Crystal & Space group & Case & Theory & Remark & Result \\
\hline
TaSi$_{2}$ & No. 180 & dissolved Ge, element-rich limits at μ$_{i}$ = μ$_{i}$(pure element) or where a vacancy formation energy reaches zero, other compounds neglected & optB86b-vdW on r²SCAN geometries & the same calculation in r2SCAN missed its lab check & Q (V_Si mechanism, equilibrium, Ta-rich, from the most stable site) 1.96 eV; Q (V_Si mechanism, equilibrium, Si-rich, from the most stable site) 2.64 eV \\
MoSi$_{2}$ & No. 139 & dissolved Sn, element-rich limits at μ$_{i}$ = μ$_{i}$(pure element) or where a vacancy formation energy reaches zero, other compounds neglected & PBEsol on r²SCAN geometries & the same calculation in r2SCAN missed its lab check; may not be converged with the cell's size; this route is in doubt & Q (V_Si mechanism, equilibrium, Mo-rich, from the most stable site) 2.04 eV; Q (V_Si mechanism, equilibrium, Si-rich, from the most stable site) 2.94 eV \\
TiSi$_{2}$ & No. 70 & dissolved Pd, element-rich limits at μ$_{i}$ = μ$_{i}$(pure element) or where a vacancy formation energy reaches zero, other compounds neglected & r2SCAN & this method missed its lab check; this route is in doubt & Q (V_Si mechanism, equilibrium, Ti-rich, from the most stable site) 2.02 eV; Q (V_Si mechanism, equilibrium, Si-rich, from the most stable site) 3.85 eV \\
NiSi & No. 62 & dissolved Pt, element-rich limits at μ$_{i}$ = μ$_{i}$(pure element) or where a vacancy formation energy reaches zero, other compounds neglected & RPBE on r²SCAN geometries & the same calculation in r2SCAN missed its lab check; may not be converged with the cell's size; this route is in doubt & Q (V_Si mechanism, equilibrium, Ni-rich, from the most stable site) 2.02 eV; Q (V_Si mechanism, equilibrium, Si-rich, from the most stable site) 4.79 eV \\